Simulation summary

PBEsol gives the neutral Mg vacancy (VMg) (site 2 of 5) in Mg₁₃Co (space group C2/m) (28-atom supercell, Mg-rich conditions) a defect formation energy of 0.9 eV.